MgSiO3 ilmenite, Y_Mg center, 1 in every 8 substituted by MS-PBEl => substitution energy 3.34 eV
CuZn3Ga(010) slab in Cmcm, #63, thickness t = 17.2 Å by optPBE-vdW => density of states within about 0.2 eV of the Fermi level 0.288 states/eV per atom
Zr2PdGe2(100) slab in P4/mbm, #127, thickness t = 9.9 Å by DFT (r2SCAN) => work function 3.46 eV
CdIn2Se4 in Fmm2, Pb substituting for In (site 2 of 2), 1 in 8 by r2SCAN+rVV10 => substitution energy 1.47 eV
Ba5Au2Bi in Fmmm, #69, Rb_Ba center (14-fold site), 1 in every 20 substituted by PET-OMat-S (machine-learned potential) => substitution energy 0.46 eV
strontium hexaferrite (SrFe12O19), Va_O^{0} center (site 5 of 5), periodic cell with 64 atoms by DFT (PBEsol) => density of states within about 0.4 eV of the Fermi level 0.755 states/eV per atom, spin polarisation near the Fermi level -72.41 %, net spin moment of the cell 49.95 μB, largest spin moment on one atom 3.227 μB
Sn2Ge2S3Se5 in Pm by r2SCAN+D3(BJ) (remark: doubtful) => hole mass (harmonic mean over directions) 0.472 m_e
NaLiZnO2 in C2/m, #12 by hybrid DFT (HSE06) => lattice constant a 10.75 Å, lattice constant b 3.265 Å, lattice constant c 6.711 Å, density 3.651 g/cm³, mean distance to the nearest neighbour 1.984 Å, β of the conventional cell 100.6 °
PtBr2I2 in C2/m, #12, S_Br center, 1 in every 10 substituted by r2SCAN+rVV10 => net spin moment of the cell 1 μB, largest spin moment on one atom 0.612 μB
Ba2SbH in P4/nmm, #129 by PET-MAD-S 1.6 (machine-learned potential) => volume 32.2 Å³ per atom
La2WO6 in P21/c, #14, Cl_O center (site 2 of 3), 8.33% Cl substitution by TASK => net spin moment of the cell 1 μB
RaSrS2 in R-3m, #166, P_S center, 1 in every 14 substituted by DFT (PBEsol) => net spin moment of the cell 0.999 μB, largest spin moment on one atom 0.294 μB
pyrite-type SiN2, Pt_Si center, 1 in every 8 substituted by BLYP (remark: doubtful: it includes the strain energy of another functional's geometry) => substitution energy 3.72 eV
Mg3RhPt2(10-10) slab in P-3m1, #164, thickness t = 7.6 Å by optB88-vdW => density of states within about 0.2 eV of the Fermi level 0.462 states/eV per atom
MgCuP in P63/mmc, #194 by DFT (PBEsol) => bulk modulus 91 GPa
12H-CdI2 in P-3m1, #164, isolated sheet, number of layers: 2 by r2SCAN+D3(BJ) => ionization potential 6.61 eV